{"compound": "HfSnSSe₃", "system": "two-dimensional structure", "method": "hybrid DFT (HSE06)", "remark": "doubtful: the run may have ended in a false, metastable or unconverged electronic or spin state", "work function φ [eV]": 6.24}
{"compound": "spinel tritin tetranitride", "space_group": "Fd3̄m, No. 227", "system": "under 12 GPa pressure", "method": "HSE06@PBE", "computed band gap [eV]": 2.14, "expt.": "Sn3N4 (γ, spinel, Fd-3m) at ambient pressure: band gap = 1.6 eV (direct, approximate)"}
{"compound": "hexagonal indium gallium aluminum oxide In₂GaAlO₆", "space_group": "P6̄m2, No. 187", "method": "vdW-DF-C09", "conduction-band effective mass [m0]": 0.21}
{"compound": "monoclinic ordered Hf₀.₅Zr₀.₅O₂", "space_group": "P2₁/c, No. 14", "method": "MACE-MPA-0 (machine-learned potential)", "V/N [Å³/atom]": 13.0}
{"compound": "hexagonal ordered Si₀.₅Sn₀.₅", "space_group": "P6₃mc, No. 186", "method": "PET-MAD-S 1.6 (machine-learned potential)", "isotropic shear modulus μ (Hill approximation) [GPa]": 29.79, "aggregate Young's modulus Y (VRH) [GPa]": 76.46, "structural energy difference relative to the P3m1 form [meV/atom]": 39.12, "Poisson's ratio (Hill)": 0.284, "H_V (empirical estimate) [GPa]": 4.498, "longitudinal sound speed in the polycrystalline material [km s⁻¹]": 4.708}
{"compound": "rhombohedral MgGeSn₂O₆", "space_group": "R3, No. 146", "method": "DFT (LDA)", "V/N [Å³/atom]": 11.9}
{"compound": "hexagonal LiIr intermetallic", "space_group": "P6̄m2, No. 187", "method": "DFT (PBE)", "mean Fermi velocity ⟨v_F⟩ [10⁵ m/s]": 4.341, "ħω_p (directional average) [eV]": 7.100, "ab-plane unscreened plasma frequency [eV]": 8.687, "Drude plasma frequency for light polarized along c [eV]": 0.567, "orientation-averaged ρλ product [10⁻¹⁶ Ω m²]": 7.862, "ρλ perpendicular to the c-axis [10⁻¹⁶ Ω m²]": 5.262}
{"compound": "trigonal zirconium tantalum silicide ZrTa₂Si₃", "space_group": "P3̄m1, No. 164", "method": "MACE-MPA-0 (machine-learned potential)", "E_f [eV/atom]": -0.32}